DFT results

## monoclinic ScInNb2O8 (#3)
PET-OMAD-S (machine-learned potential) results
transverse speed of sound in a polycrystal: 3.337 km/s
elastic Debye temperature: 489.6 K

## monoclinic Li3SbSe3S (#8)
PET-OMat-S+D3(BJ) (machine-learned potential) results
transverse speed of sound in a polycrystal: 1.774 km/s
elastic Debye temperature: 207.8 K

## tetragonal BaRhCoSb2 (#119)
HSE06 hybrid DFT results
transverse speed of sound in a polycrystal: 2.144 km/s
elastic Debye temperature: 245.6 K

## monoclinic Li2HgSiS3Te (#8)
DFT (PBEsol) results
transverse speed of sound in a polycrystal: 1.941 km/s
elastic Debye temperature: 229.9 K

## Ni3Co4Ge2 (P-3m1)
DFT (PBEsol) results
transverse speed of sound in a polycrystal: 2.251 km/s
elastic Debye temperature: 342.0 K

## Hf2Pd3Pt3 (Fmmm)
PET-OMAD-S (machine-learned potential) results
transverse speed of sound in a polycrystal: 2.465 km/s
elastic Debye temperature: 327.4 K

## triclinic Ru4Al3In9 (#1)
DFT (PBEsol) results
transverse speed of sound in a polycrystal: 2.679 km/s
elastic Debye temperature: 323.5 K

## cubic MgTlInZnF6 (#216)
PET-MAD-S 1.6 (machine-learned potential) results
transverse speed of sound in a polycrystal: 2.354 km/s
elastic Debye temperature: 327.3 K

## monoclinic Ba2Zn3CdO6 (#5)
DFT (PBEsol) results
transverse speed of sound in a polycrystal: 2.624 km/s
elastic Debye temperature: 364.8 K

## orthorhombic LaNdIn2O2 (#74)
SevenNet-0 (machine-learned potential) results
transverse speed of sound in a polycrystal: 1.577 km/s
elastic Debye temperature: 185.6 K

## monoclinic Be2Si2P3As (#5)
r2SCAN meta-GGA results
transverse speed of sound in a polycrystal: 5.012 km/s
elastic Debye temperature: 637.7 K

## Be2Si2BiSb3 (C2)
DFT (PBEsol) results
transverse speed of sound in a polycrystal: 2.674 km/s
elastic Debye temperature: 302.6 K

## tetragonal Ti4Cd3Hg (#139)
DFT (PBEsol) results
transverse speed of sound in a polycrystal: 2.404 km/s
elastic Debye temperature: 305.4 K

## MnFeZn4 (P4/mmm)
HSE06 hybrid DFT results
transverse speed of sound in a polycrystal: 2.780 km/s
elastic Debye temperature: 376.7 K

## HgZnCdSe3 (Cc)
Stillinger-Weber (force field) results
transverse speed of sound in a polycrystal: 1.987 km/s
elastic Debye temperature: 222.8 K

## hexagonal IrRu3 (#194)
DFT (PBEsol) results
transverse speed of sound in a polycrystal: 3.757 km/s
elastic Debye temperature: 521.8 K